Computed values

Task: estimate the rev-vdW-DF2 result for *MoO(NH)Cl<sub>2</sub> → *MoO(HCl)NCl on β-Mo<sub>2</sub>N(001) (Mo/N termination).
Answer: N-H distance in the transition state (breaking bond) 1.66 Å, Cl-H distance in the transition state (forming bond) 1.38 Å, magnitude of the transition state's imaginary frequency (rigid slab) 84 cm-1, net Bader charge on the adsorbate in the transition state -1.26 e and zero-point correction to the forward barrier -0.12 eV

Q: What does HSE06 on r2SCAN geometries give for an O atom (bonded to 2 Ga; 3.23 Å from the defect) at an O vacancy holding one H (charge +1; as H on metal; the missing O was bonded to 3 Ga; nearest metals Ga at 1.7 Å, Ga at 1.8 Å, Ga at 2.2 Å, Ga at 3.5 Å and Ga at 3.5 Å) in amorphous Ga-Zn oxide (Ga:Zn = 5:1) (remark: such values missed their lab check; a learned potential made the glass)?
A: The quadrupole coupling C_Q of ¹⁷O is -5.48 MHz.